DFT results

gaseous AgH⁺, doublet, cation of: silver monohydride by ωB97X-D3(BJ) => Hirshfeld charge on the Ag atom 0.89 e, Hirshfeld charge on the H atom 0.11 e, Hirshfeld spin population on the Ag atom 0.50, Hirshfeld spin population on the H atom 0.50
gaseous AgS, name: silver monosulfide by ωB97X-D3(BJ) => Hirshfeld charge on the Ag atom 0.33 e, Hirshfeld charge on the S atom -0.33 e, Hirshfeld spin population on the Ag atom 0.05, Hirshfeld spin population on the S atom 0.95